Calculations on the Ga$_2$NiCa(001) surface (Cmcm, #63) (10.3 Å film) with DFT-PBEsol yield a theoretical E$_{gap}$ of 0.0 eV.

Calculations on a neutral Au-on-La antisite in La2Rh3AuGa4 (P-4m2) (30-atom cell, from the pure elements) with DFT-r2SCAN yield a defect formation energy of 3.3 eV.